Computed values

Calculations on Bi(BF4)3 [P63/m] with r2SCAN shifted to the HSE06 gap yield an onset of direct absorption at 1 per μm of 8.16 eV, a calculated onset above band gap of 0.21 eV, an onset of direct absorption at 10 per μm of 8.24 eV, a direct absorption at 589 nm of 0.00 per μm and an efficiency of an ideal solar cell 0.5 μm thick by direct absorption of 0.0 %.
Calculations on C13H8Br2O [Ccc2] with r2SCAN+rVV10 shifted to the HSE06 gap yield an onset of direct absorption at 1 per μm of 3.86 eV, a calculated onset above band gap of 0.07 eV, an onset of direct absorption at 10 per μm of 3.90 eV, a direct absorption at 589 nm of 0.00 per μm and an efficiency of an ideal solar cell 0.5 μm thick by direct absorption of 0.2 %.
With r2SCAN shifted to the HSE06 gap, we obtain for MgZnS2 [Cm] an onset of direct absorption at 1 per μm of 3.86 eV, a calculated onset above band gap of 0.02 eV, an onset of direct absorption at 10 per μm of 4.89 eV, a direct absorption at 589 nm of 0.00 per μm and an efficiency of an ideal solar cell 0.5 μm thick by direct absorption of 0.1 %.
With r2SCAN+rVV10 shifted to the HSE06 gap, we obtain for orthorhombic InBr₂ [Pnna, #52] an onset of direct absorption at 1 per μm of 3.24 eV, a calculated onset above band gap of 0.44 eV, an onset of direct absorption at 10 per μm of 3.65 eV, a direct absorption at 589 nm of 0.00 per μm and an efficiency of an ideal solar cell 0.5 μm thick by direct absorption of 3.2 %.